First-principles data

* CsCl-type PdMn, -2% biaxial strain parallel to (111): r2SCAN+SOC (remark: not the ground state) density of states within about 0.2 eV of the Fermi level 0.499 states/eV per atom, largest spin moment on one atom 4.075 μB, largest orbital moment on one atom, in size 0.025 μB; vs experimental value: unstrained PdMn (P4/mmm): ordered moment = 4.4 μB (for Mn, neutron diffraction)
* Cd₂AgSc (space group Fm3̄m): HSE density of states within about 0.2 eV of the Fermi level 0.343 states/eV per atom, mean Fermi velocity 7.144 10⁵ m/s
* AlHfGe (space group Cmcm): rMS-RPBEl density of states within about 0.2 eV of the Fermi level 0.429 states/eV per atom
* Hg3RbNa2BiAs (space group P3m1): WC density of states within about 0.2 eV of the Fermi level 0.356 states/eV per atom
* HgGaSSe (space group P63mc), on the lattice of InGaSSe: vdW-DF-cx density of states within about 0.2 eV of the Fermi level 0.608 states/eV per atom
* SnZr (space group Cmcm): TM density of states within about 0.2 eV of the Fermi level 0.503 states/eV per atom, mean Fermi velocity 3.455 10⁵ m/s
* MnP-type PdSi, +2.25% axial strain along [010] at fixed cross-section: r²SCAN density of states within about 0.2 eV of the Fermi level 0.228 states/eV per atom, energy relative to the unstrained cell 4.688 meV/atom, uniaxial stress, positive in tension 4.431 GPa
* SnPbAl₂Rb₂ (space group P4mm): rSCAN (remark: doubtful) density of states within about 0.2 eV of the Fermi level 0.165 states/eV per atom